Simulation summary

1. Ba₃P₄(010) covered by CaIn₂P₂(101̄0): r2SCAN+rVV10 ideal work of separation (W_sep) 0.518 J/m2, smallest cross-interface atomic separation 2.60 Å, interface dipole potential 0.741 eV
2. F-43m BN(110) on R-3m YOF(0001): r2SCAN+rVV10 ideal work of separation (W_sep) 0.454 J/m2, smallest cross-interface atomic separation 1.46 Å, interface dipole potential 1.63 eV
3. AlB2-type ZrB₂: r2SCAN −ΔE for reaction with Mg(s) 0.00 eV per Mg atom, weight gain in the first step of magnesium uptake 0.0 %
4. cubic TaN(100) covered by Nb₅Te₄(100): r2SCAN+rVV10 ideal work of separation (W_sep) 0.581 J/m2, smallest cross-interface atomic separation 2.86 Å, contact potential difference 0.946 eV
5. La₃CS₂ (#70): r2SCAN work of adhesion Wad on Al(111) (r2SCAN) 1.01 J/m2, interface energy γ_int with the (111) face of aluminum from r²SCAN 0.56 J/m2, Wad/W_coh with Al(111) (r2SCAN) 0.535
6. Cd4Te2SeS (I-4): r2SCAN formation energy from the elements -0.66 eV atom⁻¹
7. CuAlTe₂(001)/monoclinic Ga₂O₃(100) heterojunction: r2SCAN+rVV10 with HSE06 band edges valence band offset Ev(CuAlTe₂) − Ev(Ga₂O₃) 1.83 eV, conduction band offset Ec(CuAlTe₂) − Ec(Ga₂O₃) -0.226 eV
8. SrCN₂(011̄2) covered by RuO₂(100): r2SCAN+rVV10 smallest cross-interface atomic separation 2.07 Å, interface dipole potential 2.09 eV